DFT results

When As3KMg4 (#123) is calculated with HSE06, the computed smallest direct gap is 1.87 eV and the computed band gap in the presence of spin-orbit coupling is 1.59 eV.
When Al2AsMo2O12 (#15) is calculated with r²SCAN+U, the computed smallest direct gap is 0.19 eV.
We ran HSE06 on As2S6Sr3 (#15) and found that its computed smallest direct gap is 1.89 eV.
When LiNbO3-type O3TiZn (#161) is calculated with HSE06, the computed smallest direct gap is 4.70 eV, the theoretical density is 5.23 g cm⁻³ and the formation energy with respect to competing phases is 53 meV/atom. Experiment gives O3TiZn (R-3) a band gap of 3.1 eV and a density of 5.12 g/cm³ (298 K).